Simulation summary

Q: What does r²SCAN+rVV10//rev-vdW-DF2 give for MoO₂I₂(ads) → MoO₂I(ads) + I(ads) on the Mo(110) surface (remark: this method puts whole depositions too far uphill; a bond is so stretched that an adsorbate may be little more than its pieces)?
A: The reaction energy with each species adsorbed separately is -0.30 eV.

Q: What does r2SCAN meta-GGA give for Ag on Ni's site in NiAl (space group Pm-3m) (remark: not checked against measurements)?
A: The solution energy of Ag relative to bulk Ag and bulk Ni is 1.83 eV.

Q: What does RPBE//rev-vdW-DF2 give for the reaction Mo(CO)6(g) + 2 SiH3CH3(g) → MoSi2(s) + 6 CO(g) + 2 H2(g) + 2 CH4(g) (remark: this method missed its lab check, putting depositions too far uphill)?
A: The ZPE-uncorrected reaction energy (electronic energies only) is 2.50 eV, the reaction free energy at 200 °C with each gas at 1 bar is -2.05 eV, the reaction free energy at 300 °C with each gas at 1 bar is -2.94 eV and the reaction free energy at 400 °C with each gas at 1 bar is -3.81 eV.

Measurements on InAs (F-43m) find a defect level above the valence band of 0.02 eV (for Si, acceptor, As site) and a defect level above the valence band of 0.02 eV (for Si, acceptor).
Q: What does DD-RSH-CAM give for a Si substitutional on As (SiAs) in zinc-blende indium arsenide (remark: spin-orbit coupling matters here, and is left out; may be too deep; this method missed its lab check)?
A: The (0/-) CTL above the VBM is 0.25 eV and the (0/-) CTL below the CBM is 0.28 eV.